Computed values

hcp Ru(0001) / Pnma Rh2Si(010) junction, stack given from the bottom upwards, 12:2 matched surface cells, coherency strain up to 2.4%, azimuthal misorientation 3° between successive crystals' close-packed rows | DFT (r2SCAN) (remark: this method missed its lab check; an idealized interface) | work of adhesion between lower ruthenium and upper Rh2Si 4.08 J m⁻²
zinc-blende GeSi, substitutional Na on the Ge site | hybrid DFT (HSE06) (remark: not converged with the cell's size) | zero-phonon line (ZPL) for hole capture at q = -2 0.73 eV
N1 Ti1 [Fm-3m], freestanding 0.64-nm-thick (100)-oriented thin film, 3 atomic layers thick, top surface covered by an ordered oxygen overlayer at 5.6 atoms nm⁻² | RPBE on rescaled r2SCAN geometries (remark: partly reconstructed from the ideal cut) | DOS at E_F per conductor atom 0.380 states/(eV atom)
amorphous In-Ga-Zn oxide (In:Ga:Zn = 2:2:1), Zn atom (with a share of the trapped electrons; neighbours O at 1.98, 1.98 and 2.01 Å; nearest metal In at 2.62 Å; 5.42 Å from the defect) at interstitial H (charge -1; as a hydroxyl; nearest metals In at 2.6 Å, In at 2.8 Å, In at 2.9 Å, Ga at 3.0 Å and In at 3.1 Å) | DFT (r2SCAN) (remark: not checked against measurements; a learned potential made the glass; the structure isn't a minimum in HSE06; metals trap two of the electrons, and in HSE06 such forms are almost never as stable as charge +1; includes a lasting rearrangement of the glass; without the cell's charged background, about 0.2 eV higher per unit of positive charge; with the core hole its sign may differ) | initial-state contribution to the Zn 1s binding energy shift from the average over Zn atoms in the defect-free film 0.56 eV | initial-state Zn 1s core-level binding energy shift relative to the same atom in the defect-free structure 0.61 eV
amorphous Al2O3 with 7.2 OH per 100 Å² of surface, reaction O-[C3H9Si]* + MoCp2H2 → O-MoH(C5H5)2* + [C3H9Si]H (MoCp2H2 = bis(cyclopentadienyl)dihydridomolybdenum) at a full inhibitor layer of (dimethylamino)trimethylsilane (bound by SiMe3(NMe2) + H* → SiC3H9* + C2H7N; 2.7 per nm²), in-plane cell area 1.11 nm², pressure of the gas 10 Pa | transition-state theory on optB88-vdW//r2SCAN+rVV10 (remark: not checked against measurements; one patch of a glass that a learned potential made; the slab has a lower form; with estimated vibrations) | log10 of the desorption rate constant of the gaseous product in s⁻¹ at 250 °C 12.6
individual H atom on a suspended, defect-free hexagonal bilayer SiO2 membrane | rev-vdW-DF2 on r2SCAN+rVV10 geometries (remark: r2SCAN+rVV10 missed the one such barrier measured; partly strain, at r2SCAN+rVV10's lattice constant) | penetration barrier through the sheet from the landing site 0.05 eV | energy of the membrane-crossing transition state relative to the separated atom and sheet -0.02 eV | barrier to pass through the sheet from its deepest site 0.14 eV | energy relative to ½ H2 (at the transition state for passing through) 2.40 eV
amorphous oxide with a metal composition of In:Ga:Zn = 3:1:1, O atom (neighbours In at 2.09 Å (which has 5 O), In at 2.12 Å (5 O), In at 2.12 Å (5 O); 2.35 Å from the defect) at an O vacancy (charge 0; the missing O was bonded to 3 In and 1 Ga; nearest metals In at 1.7 Å, Ga at 1.7 Å, In at 2.6 Å, In at 2.8 Å and In at 3.5 Å) | LAK ΔSCF on r2SCAN geometries (remark: not checked against measurements; a learned potential made the glass) | O 1s core-level binding energy shift relative to the O average in the defect-free film -0.26 eV
a-InZnO (In:Zn = 1:3), Zn atom (bonded to 3 O; to 4 O without the defect; 2.82 Å from the defect) at an O vacancy holding one H (charge -1; as H on metal; the missing O was bonded to 4 Zn; nearest metals Zn at 1.3 Å, Zn at 1.7 Å, Zn at 1.7 Å, Zn at 2.8 Å and In at 3.3 Å) | HSE06 on r2SCAN geometries (remark: such values missed their lab check; a learned potential made the glass; it may ionize in a larger cell; metals trap two of the electrons, and in HSE06 such forms are almost never as stable as charge +1; includes a lasting rearrangement of the glass) | electric quadrupole interaction constant C_Q(⁶⁷Zn) 53.6 MHz
breaking of the Ge-Si bond in a cluster model of SiGe, GeH3-SiH3, on reaction with HF2⁻ in the aqueous phase, adduct-free direct pathway, 1 M etchant, 3 added explicit waters | PBE0-D3(BJ)/SMD//B3LYP-D4 (remark: this method missed its lab check; ωB97M-V's barriers for Ge and SiGe are far above those from measured etch rates) | ΔG‡(25 °C, largest rise from reactants or any earlier minimum) 164.2 kJ/mol | log10 of the per-bond transition state theory rate in s⁻¹ at 25 °C in 1 M etchant -16.0
180° ferroelectric domain wall lying in the (10-10) plane of wurtzite Al0.250Ga0.750N, IDB*-type inversion domain wall (zigzag), one random occupation of a 216-site cell | HSE06 on r2SCAN+rVV10 geometries (remark: not checked against measurements) | domain wall formation energy (DWE) 311 mJ/m² | average domain wall migration barrier per unit area for a one-step advance of a flat wall 568 mJ/m²
α-cristobalite SiO2(101) with 4.9 single silanols per nm², C atom (in C9H17N2O3Zr; bonded to 2 H, N and O) of the adsorbed product of the step O-Zr(C5H5)(NMe2)2* + O3 → O-Zr(C5H5)(NMe2)(NMeCH2-OOOH)* (earlier: ZrCp(NMe2)3 binds at O-H and loses NMe2 as HNMe2), coverage 0.61 per nm² | r2SCAN ΔSCF on r2SCAN+rVV10 geometries (remark: not checked against measurements; the product may have lower forms) | shift in C 1s binding energy from that of C bonded to 3 H and N in tris(dimethylamido)cyclopentadienylzirconium vapour 1.77 eV | initial-state part of the C 1s shift (relative to C bonded to 3 H and N in gaseous ZrCp(NMe2)3) 2.68 eV | final-state (screening) part of the C 1s shift (relative to C bonded to 3 H and N in gaseous ZrCp(NMe2)3) -0.91 eV
Cu2O(100) with 5.6 bridging OH/nm² (model of native copper oxide), 3-hexyne adsorbed, in-plane cell area 1.43 nm² | optB88-vdW//r2SCAN+rVV10 (remark: not checked against measurements) | molecular ΔE_ads (negative for binding) -0.81 eV
Pca2_1 HfO2:Ta with 12.5% Ta and 3.12% charge-compensating vacancies, both on the cation sublattice, stress-free, one Hf27Ta4O64 SQS, monodomain, 1 = long axis, 3 = polarization direction with fluorite as the nonpolar reference | hybrid DFT (HSE06) (remark: not checked against measurements) | stiffness tensor element c44 91 GPa | stiffness tensor element c55 84 GPa | stiffness tensor element c66 127 GPa
amorphous InGaZnO4, O atom (bonded to 2 Ga and 2 Zn; to 1 Ga and 2 Zn without the defect; 3.22 Å from the defect) at an O vacancy (charge +2; the missing O was bonded to 3 In and 1 Ga; nearest metals Ga at 2.1 Å, In at 2.3 Å, In at 2.4 Å, In at 2.5 Å and Zn at 3.1 Å) | LAK on r2SCAN geometries (remark: such values missed their lab check; a learned potential made the glass; includes a lasting rearrangement of the glass) | oxygen-17 quadrupolar coupling C_Q 2.99 MHz
monoclinic HfO2 (space group P21/c) with 6.25% Ce on the cation sublattice, the dopants stacked plane by plane in adjacent cation planes perpendicular to the c axis of the polar phase, variable-cell relaxation to zero stress, Hf30Ce2O64 supercell | DFT (LDA) (remark: not checked against measurements) | average high-frequency dielectric constant ε_∞ 5.14
ZrCl4 on the bare In0.5Ga0.5As(110) surface, molecular adsorption, coverage 0.69 nm⁻² | rev-vdW-DF2//r2SCAN+rVV10 (remark: the same calculation in r2SCAN+rVV10 missed its lab check; the alloy is an ordered stand-in) | binding energy to the surface (negative if bound) -1.01 eV
4H-SiC (space group P6₃mc) in which Ge replaces 6.25% of the C atoms (3.0×10²¹ cm⁻³), periodic array of neutral dopants, site beside 4 Si (hexagonal), at the undoped r2SCAN lattice, site symmetry 3m | DFT (r2SCAN) (remark: not checked against measurements; another form is close in energy, and other methods may prefer it) | c-axis lattice strain upon cell relaxation 1.897 % | lattice strain perpendicular to the c axis upon cell relaxation 1.737 % | ratio of linear lattice strain to dopant concentration, ε/N 5.92 Å^3 | calculated lattice-strain contribution to the doping-induced band gap change -0.005 eV
the reaction MoOI3* → MoOI2* + I* on Mo(110) precovered with 8.0 O per nm², 1.12 nm² cell | harmonic transition-state theory on rev-vdW-DF2 (remark: this method missed its lab check on clean surfaces' barriers; the layer rearranges into a higher form than its reference, and a lower one may exist; the barrier may be too high, as the path starts above the reactants' lowest state; the saddle has no imaginary mode on a rigid slab) | log10 k_f(200 °C) in s⁻¹ 6.2 | log10 k_f(300 °C) in s⁻¹ 7.3 | log10 k_f(400 °C) in s⁻¹ 8.1 | log₁₀(k_−1/s⁻¹), reverse step, per site with θ = 1 for each reacting adsorbate, T = 300 °C 5.1
one Ga atom on free-standing pristine monolayer 1H-MoSe2 | RPBE on r2SCAN+rVV10 geometries (remark: the same calculation in r2SCAN+rVV10 missed its lab check) | maximum binding energy over all sites, relative to the free atom (positive = bound) 0.58 eV | penetration transition-state energy vs. free atom 2.95 eV
amorphous In-Ga-Zn oxide (In:Ga:Zn = 3:1:2), In atom (neighbours O at 2.06, 2.09, 2.17 and 2.20 Å; H at 1.94 and 1.97 Å; nearest metal Zn at 3.02 Å; 1.92 Å from the defect) at an O vacancy holding two H (charge 0; as two H on metals; the missing O was bonded to 4 In; nearest metals In at 1.9 Å, In at 2.2 Å, In at 2.4 Å, In at 2.4 Å and Ga at 3.4 Å) | HSE06 on r2SCAN geometries (remark: such values missed their lab check, which had only other elements; a learned potential made the glass) | ¹¹⁵In NMR quadrupolar coupling parameter C_Q 111 MHz | EFG asymmetry parameter η 0.72
cluster of 4 Ti atoms on Ti(0001), most stable configuration found, no reaction with the surface | RPBE (remark: the same calculation in r2SCAN+rVV10 missed its lab check; the slab's magnetism may be an artefact) | energy gain per atom on clustering of isolated adatoms (positive if clustering is favourable) 0.30 eV | adatom detachment energy (one atom, final state an isolated adatom) 0.21 eV | excess energy per atom relative to the bulk metal 0.41 eV | binding energy per atom relative to free atoms (positive = bound) 4.41 eV | energy required to break up into separate 2- and 2-atom clusters on the surface 0.68 eV
Cu [Fm-3m], interstitial hydrogen atom at an extrinsic-type stacking fault lying in the (111) plane | RPBE on r2SCAN geometries (remark: not checked against measurements) | segregation energy for the most stable site in the planar fault, with negative values meaning binding -0.024 eV
Si1 Ti1 [Pnma], (201)-oriented surface, outer planes as cut: TiSi/Si/Si/TiSi at depths of 0.0/0.6/0.9/1.5 Å, axes: 6.5 × 3.6 × 5.0 Å | rev-vdW-DF2 (remark: not checked against measurements) | specific surface energy (at mid-range chemical potentials) 2.7 J m⁻² | specific surface energy (Si-poor limit) 2.8 J m⁻² | specific surface energy (Si-rich limit) 2.6 J m⁻²
polar orthorhombic (Pca21) ZrO2 with Ce on 6.25% of the cation sites, (111) epitaxial film, biaxial strain of -1%, alloy modelled by one Zr30Ce2O64 SQS, spatially uniform switching where the spacer layers turn polar and the polar layers turn into spacers | DFT (r2SCAN) (remark: not checked against measurements) | polarization switching barrier 29.0 meV per formula unit | energy of the switched state relative to the initial state, with the dopant sites unchanged 0.0 meV per formula unit | half the switched polarization along c 50.5 μC cm⁻²